DFT results

- Cu8 Ga1 Zn2 (No. 12): r2SCAN plasma energy 8.27 eV, Fermi-surface rms average of v_F 10.8 ×10⁵ m/s, ρ_0λ product 8.04 ×10⁻¹⁶ Ω m², minimum unscreened plasma frequency 7.94 eV, plasma frequency along the direction where it is highest 8.50 eV, ρλ along the most favorable axis 7.65 ×10⁻¹⁶ Ω m²
- Cr1 La2 S6 Sc1 (No. 14): r2SCAN total magnetic moment per atom 0.00 Bohr magnetons per atom
- Cu4AgAu3 (I4/mmm): r2SCAN shear modulus 32.7 GPa, Young's modulus (Y) 91.3 GPa, Poisson's ratio σ 0.40, density ρ 13.7 g/cm^3, modulus of hydrostatic compression 149 GPa, Ranganathan–Ostoja-Starzewski anisotropy index 4.3
- C₁₈H₁₄Br₄N₂O₆ (No. 2): r2SCAN+rVV10 average Bader charge of C 0.31 e, average Bader charge of H 0.34 e, average Bader charge of O -1.26 e, average Bader charge of N -1.38 e, average Bader charge of Br -0.01 e
- Al3 Hf2 Ta2 (No. 191): r2SCAN calculated bandgap energy 0.00 eV
- O5 S1 Sr2 (No. 12): r2SCAN (remark: elastically unstable) elastic modulus c46 -11.1 GPa
- P1 Te2 Ti2 (No. 166): r2SCAN+rVV10 average interband ε₂ between 800 and 2500 nm 11
- Tb2Mg3Ni2 (Cmmm): r2SCAN density of electronic states at ε_F 0.63 per eV per atom
- Au2 Ca3 Zn9 (No. 71): r2SCAN ρλ product along the least favorable axis 20.0 ×10⁻¹⁶ Ω m²
- eldfellite-type NaV(SO₄)₂: r2SCAN+U electron effective mass m* 16.00 m_e
- K2 N1 O3 Rb1 (No. 108): r2SCAN minimum N–O interatomic distance 1.27 Å, minimum K–O interatomic distance 2.63 Å, minimum Rb–O interatomic distance 2.68 Å
- Ca1 Cu9 Sr2 (No. 166): r2SCAN Sr-4d N(E_F) per eV per Sr atom 0.90, Ca-3d N(E_F) per eV per Ca atom 0.39, Cu-3d N(E_F) per eV per Cu atom 0.11
- rubidium hexachlorotechnetate (No. 225): r2SCAN+rVV10 number of 4p electrons per rubidium atom in filled states 6.0, mean energy of the filled rubidium 4p states measured from the valence band edge -9.02 eV, number of 4d electrons per technetium atom in filled states 5.1, mean energy of the filled technetium 4d states measured from the valence band edge -2.84 eV, number of 3p electrons per chlorine atom in filled states 5.5, mean energy of the filled chlorine 3p states measured from the valence band edge -2.09 eV
- Au3 Cu1 La2 (No. 69): r2SCAN average volume per atom 23.5 Å³/atom
- β-BiB3O6 (P21/c): r2SCAN + spin-orbit coupling SOC-induced valence-band spin splitting 0.00 meV, VB spin-splitting coefficient α 0.00 eV Å, spin-orbit-induced spin splitting in the conduction band 0.00 meV, conduction band spin splitting parameter α_c 0.00 eV Å
- Mn2 O7 Sr3 (No. 139): r2SCAN+U shear modulus 96.1 GPa, Young's modulus (Y) 238 GPa, Poisson's ratio σ 0.24, density ρ 5.56 g/cm^3, modulus of hydrostatic compression 152 GPa, Ranganathan–Ostoja-Starzewski anisotropy index 0.07
- Ag8 In2 Mg1 (No. 12): r2SCAN unscreened Drude ħω_p 7.18 eV, lowest unscreened intraband plasma energy over electric-field directions 6.72 eV, lowest plasmon energy 8.16 eV, localized surface plasmon resonance quality factor −ε_1/ε_2 at 633 nm 1.3, total solar absorptance of an opaque surface 18 %, visible light transmission (VLT) through a 10 nm film 29 %
- Mn4 O8 Sn1 (No. 12): r2SCAN+U electron density-of-states effective mass 3.3 m_e, effective density of states at the conduction band edge at room temperature 1.5e+20 cm^-3, separation between the lowest conduction band and the next one of the same spin 0.92 eV, hole effective mass m_p* 3.8 m_e, valence-band density-of-states effective mass 4.3 m_e, N_v at room temperature 2.3e+20 cm^-3
- Hf3 N1 Pt2 Ti1 (No. 71): r2SCAN density of electronic states at ε_F 0.39 per eV per atom
- FrBi2F7 (Cmmm): r2SCAN shifted to the HSE06 gap zero-frequency electronic refractive index 1.68, electronic contribution to the dielectric constant 2.84, real part of the complex refractive index at 589 nm 1.71, Δn (long-wavelength limit) 0.040, birefringence at 589 nm 0.054, Abbe number V_d 33
- As2 Hg1 (No. 12): r2SCAN+rVV10 real permittivity ε′ at 633 nm 13, imaginary part of the dielectric constant at a wavelength of 633 nm 22
- pinchite (Hg₅O₄Cl₂): HSE06 calculated direct gap E_g^dir 1.53 eV, calculated band gap with SOC 1.39 eV, calculated lowest direct bandgap including spin-orbit interaction 1.50 eV
- Rb2CuAlP2 (Ibam): r2SCAN+rVV10 valence-band density-of-states effective mass 1.2 m_e, N_v at room temperature 3.2e+19 cm^-3, energy separation between the two highest valence bands 0.22 eV
- Ac3 I2 O10 (No. 139): r2SCAN density of electronic states at ε_F 0.12 per eV per atom